Computed values

With DFT (r2SCAN), we obtain for KSr5Ti4NbVN12 (P4mm) a net magnetic moment μ of 0.00 μB/atom.

Calculations on RbAg2F4 (Fddd) with DFT (r2SCAN) (remark: the magnetic order is undecided) yield a net magnetic moment μ of 0.00 μB/atom.

Calculations on YCrMoN4 (Pc) with DFT (r2SCAN) yield a net magnetic moment μ of 0.00 μB/atom.

With DFT (r2SCAN), we obtain for LiCo2Rh (P4mm) a net magnetic moment μ of 1.13 μB/atom.